Computed values

According to r2SCAN+rVV10, the band of the wag of OH2 bonded to La (mixed with the rock of OH2 bonded to La; one mode per cell) at the reacting site before the step La-O-H* + HfCl4 → La-O-HfCl3* + HCl (earlier: LaCp3 binds at O-H and loses Cp as CpH, then H2O replaces the grafted group's Cp with OH, releasing CpH (twice)) on α-cristobalite SiO2(101) slab bearing 4.9 single silanols (≡Si-OH) per square nanometer of surface (cell area 1.6 nm²) (remark: not checked against measurements; other bonds also changed, which the equation doesn't show; less sure, as it couples to atoms that were held) has an infrared intensity (per cell, field normal to the surface) of 16 km/mol.